Computed values

When YInF6 in P-6 is calculated with r2SCAN+rVV10, the electron effective mass m* is 0.65 m0.
When matlockite-type BaClF in P4/nmm is calculated with r2SCAN, the E_f is -3.64 eV per atom.
When LaMgAlS4 in Ama2 is calculated with r2SCAN, the computed minimum direct energy gap is 3.07 eV.
We ran HSE06 on Na₂ZnS₂ in No. 72 and found that its computed minimum direct energy gap is 3.66 eV.
When the (100) surface of zinc-blende GaAs in F-43m is calculated with r2SCAN+rVV10, the surface energy is 1.11 J m-2. In the lab, GaAs (zinc-blende, F-43m) shows a surface energy of 0.86 J/m² ((110) face).
We ran r2SCAN with independent particles and G0W0's gap, at long wavelengths on Sr3Ca5Hf4O16 in C2 (gap: G0W0, wavelength: 589, thickness: 500) and found that its independent-particle refractive index in the long-wavelength limit is 1.80 and its static birefringence Δn (IPA) is 0.010.
We ran DD-r2SCANH with spin-orbit coupling on 3R-silver gallium oxide and found that its difference between the lowest direct and fundamental band gaps (E_dir − E_g) in DD-r2SCANH is 1.38 eV.
When a 1 µm Ga₄AsP₃ film with a doping density of 1 × 10^15 cm^-3 is calculated with PBEsol, the energy relative to the phase-separated binaries is 6.5 meV atom⁻¹.
We ran our DFT code (LDA, charged gate) on H|Si2|H with 16.3×10¹² electrons per cm² and found that its electric-field-induced band gap shift is -5 meV, its voltage on the gate is 2.03 V and its CET is 1.64 nm.
We ran r2SCAN+rVV10 on the (110) surface of half-Heusler FeTiTe (nonmagnetic calculation) and found that its ionization potential (IP) is 3.90 eV.
We ran r2SCAN on NaLiCl₂ in No. 166 and found that its optical dielectric constant calculated with r2SCAN is 2.60.
We ran r2SCAN+rVV10 on Li₂CdSe₂ in No. 115 and found that its density is 4.31 g/cm3, its E_compound − E_competing phases is 67 meV atom⁻¹ and its crystal binding energy relative to isolated atoms is 3.07 eV per atom.
When K₂GeTeO₆ in No. 146 is calculated with HSE06, the computed energy gap is 4.79 eV.
When Hg in 400 nm of Ga21In15N36, doped to 2e17 cm⁻³ is calculated with VASP (HSE06 on PBE+U geometries), the log10 of the Shockley–Read–Hall lifetime is -5.67 s.
When ZrPd in No. 129 is calculated with PBEsol, the computed energy gap is 0.00 eV.
When NbFeSi in No. 62 is calculated with r2SCAN, the density is 7.06 g/cm3, the E_compound − E_competing phases is -58 meV atom⁻¹, the crystal binding energy relative to isolated atoms is 5.82 eV per atom and the density of states at the Fermi energy is 0.59 per eV per atom.
When Hᵢ in tantalum oxyphosphate in No. 15 is calculated with r2SCAN, against HSE06's band edges, the donor level of interstitial hydrogen below the conduction-band minimum is 0.55 eV, the acceptor ionisation energy (E_A − E_V) is 5.22 eV and the depth of the defect's deepest level from the nearer band edge is 0.55 eV.
We ran r2SCAN on NdNiSi₂ in No. 63 and found that its density is 6.27 g/cm3, its E_compound − E_competing phases is -33 meV atom⁻¹ and its density of states at the Fermi energy is 0.42 per eV per atom.
We ran r2SCAN on Ca2SiO4 in P21/c and found that its E_f is -3.31 eV per atom. Measurements on Ca2SiO4 (β (larnite), P21/c) find a formation enthalpy of -2255 kJ/mol (298.15 K).
When BaRuP in P4/nmm is calculated with r2SCAN+rVV10, the E_f is -0.97 eV per atom.
We ran HSE06, with the vacuum from r2SCAN+rVV10 on the (100) surface of CdSc2Se4 in Fd-3m and found that its ionisation energy (IE) of the most stable crystal face calculated with HSE06 is 6.03 eV and its EA (HSE06) is 4.72 eV.
We ran PBE on Ni2P in Fm-3m and found that its E_f is -0.51 eV per atom. In experiments on Ni2P (P-62m), the formation enthalpy is -44 kcal/mol (298 K).
When GaRh₃Te₆ in No. 162 is calculated with r2SCAN, the E_f is -0.37 eV per atom.
We ran r2SCAN on sodium thiosulphate in No. 62 and found that its E_f is -1.54 eV per atom. Measurements on Na2S2O3 (monoclinic, P21/c) find a formation enthalpy of -1117 kJ/mol (298 K).